Simulation summary

formula & symmetry & case & theory & DOS near E$_{F}$ (about ±0.2 eV) [states/eV per atom] \\
\hline
Ir$_{3}$PdSi$_{2}$ & P$\bar{3}$m1 & pressurized to 3 GPa & DFT (PBE) & 0.611 \\